Calculated properties

With DFT (r2SCAN), we obtain for a slab cut parallel to the (110) plane of CuPd8 (approx. thickness: 12 Å, orientation: {100} (parent cubic basis), substitution: Au for outermost Pd) a vacuum work function of 5.19 eV.
With r²SCAN+D3(BJ)-ATM+SOC, we obtain for the (110) surface of VPt8 (space group I4/mmm) (17.6 Å film) a vacuum work function of 5.43 eV.
With DFT (LDA), we obtain for a slab cut parallel to the (11-20) plane of HfMgAs2 (with a thickness of about 8 Å, orientation given in the ordered crystal's own axes) a vacuum work function of 4.51 eV.
With DFT-PBEsol, we obtain for a (100)-oriented Pt2RhB surface (space group Pmmn) (8.3 Å thick) (remark: doubtful: the cells may differ in a second way, such as a distortion that only some of them made, so their differences needn't come from the stated change) a vacuum work function of 5.27 eV.